{"compound": "AuCu2GeTe4", "space_group": "Aem2, orthorhombic", "method": "HSE06", "density of states within about 0.4 eV of the Fermi energy [states/eV per atom]": 0.308}
{"compound": "FePt3Co12", "space_group": "P4/mmm, tetragonal", "method": "PBEsol", "density of states within about 0.4 eV of the Fermi energy [states/eV per atom]": 1.197, "spin polarization around the Fermi energy [%]": -53.54, "largest single-site spin moment (m_max) [μB]": 2.535}
{"compound": "Ca2Ir2Al7Cd", "space_group": "P2/m, monoclinic", "method": "HSE06", "density of states within about 0.4 eV of the Fermi energy [states/eV per atom]": 0.279}
{"compound": "NbMo2Pt2Ga6", "space_group": "Cm, monoclinic", "method": "HSE06", "density of states within about 0.4 eV of the Fermi energy [states/eV per atom]": 0.333}
{"compound": "InGa5P2Bi4", "space_group": "P3m1, trigonal", "method": "LDA", "density of states within about 0.4 eV of the Fermi energy [states/eV per atom]": 0.191}
{"compound": "MnS2", "space_group": "Fd-3m", "method": "LDA (VWN)", "density of states within about 0.4 eV of the Fermi energy [states/eV per atom]": 0.403, "spin polarization around the Fermi energy [%]": -16.36, "largest single-site spin moment (m_max) [μB]": 2.761, "experiment": "MnS2 (Pa-3): ordered moment 5 μB (for Mn, 4.2 K)"}
{"compound": "HfIr6Ge6", "space_group": "P6/mmm, hexagonal", "method": "LDA", "density of states within about 0.4 eV of the Fermi energy [states/eV per atom]": 0.301}
{"compound": "SnAg3Au3In5", "space_group": "P3m1, trigonal", "method": "AM05", "remark": "doubtful", "density of states within about 0.4 eV of the Fermi energy [states/eV per atom]": 0.420}
{"compound": "ordered NiSe1.5S0.5", "space_group": "C2/m, monoclinic", "system": "ordered C2/m structure with 42% unlike-atom pairs", "method": "rev-vdW-DF2", "density of states within about 0.4 eV of the Fermi energy [states/eV per atom]": 0.508}
{"compound": "CoAg2Ni6Cu6", "space_group": "Fmm2, orthorhombic", "system": "at 2 GPa", "method": "OFR2", "density of states within about 0.4 eV of the Fermi energy [states/eV per atom]": 0.856, "spin polarization around the Fermi energy [%]": -52.72, "largest single-site spin moment (m_max) [μB]": 1.777}
{"compound": "Y7Ni2TeSe", "space_group": "Imm2, orthorhombic", "system": "under uniaxial strain of -0.5% in the [001] direction", "method": "PBEsol", "remark": "doubtful: the average over energy may be far from the value at the Fermi level itself, and can even change the other way", "density of states within about 0.4 eV of the Fermi energy [states/eV per atom]": 0.921}
{"compound": "BaSrZn6In", "space_group": "P3m1, trigonal", "method": "r2SCAN", "density of states within about 0.4 eV of the Fermi energy [states/eV per atom]": 0.441}